First-principles data

Q: What does r2SCAN on HSE06 geometries give for iridium substituting for zirconium (IrZr) in monoclinic zirconium(IV) oxide [P2<sub>1</sub>/c, monoclinic] (charge 0, spin 1/2, about C1 symmetry, nucleus: Zr with 7 O at 2.06 to 2.32 Å, 3.36 Å from the atom with the most spin) (remark: not checked against measurements)?
A: The quadrupole coupling eQVzz/h of ⁹¹Zr is -24.7 MHz.